Computed values

Calculations on NaAsF6 (Fm-3m) with GGA-PBEsol yield a cell volume per atom of 16.7 A^3/atom.
Calculations on a neutral vacancy on the silicon sublattice (V_Si) in hexagonal C2NbSi (P63mc, #186) (supercell of 32 atoms) with GGA-PBEsol yield an average DOS within approximately ±0.4 eV of the Fermi level of 0.378 states/eV per atom.